Calculated properties

Calculations on gaseous Te(NEt2)(OH) (name: (diethylamido)(hydroxo)tellurium) with ωB97M-V//ωB97X-D3(BJ) yield a Te(5p) character of the hole left by vertical ionisation of 90 %, an O(2p) character of the hole left by vertical ionisation of 5 % and a √⟨r²⟩ of the orbital emptied upon vertical ionization of 1.7 Å.